compound	space group	system	theory	remark	formation energy E_f [eV]
La2ScPt4Al3	P-4m2, no. 115	Sc_Pt^0 center (site 1 of 3), 30-atom simulation cell, with respect to the elemental phases	HSE06	doubtful: it includes the strain energy of another functional's geometry	2.21
ScAlGe	P4/nmm, no. 129	Vac_Al^0 center, 24-atom simulation cell, with respect to the elemental phases	HSE06	doubtful: it includes the strain energy of another functional's geometry	0.36